Calculated properties

Task: estimate the DFT (r2SCAN) result for copper dissolved at low concentration in cubic Laves phase LaAl2 (space group Fd-3m) (remark: it replaces Al).
Answer: solution energy E_sol at solute saturation 0.16 eV and volume change -7.2 Å³ per solute atom

Q: What does r2SCAN+rVV10 give for silver dissolved at low concentration in cubic HgTe (space group F-43m) (remark: it replaces Hg)?
A: The solution energy E_sol at solute saturation is 0.26 eV and the volume change is -11.3 Å³ per solute atom.

Q: What does DFT (r2SCAN) give for nickel dissolved at low concentration in cubic ScAg2Al (space group Fm-3m) (remark: it replaces Ag)?
A: The solution energy E_sol at solute saturation is 0.80 eV and the volume change is -7.6 Å³ per solute atom.

Q: What does DFT (r2SCAN) give for a dilute O solute on S's site in Sc4SeS2 (space group R-3m)?
A: The solution energy E_sol at solute saturation is 1.02 eV and the volume change is -13.6 Å³ per solute atom.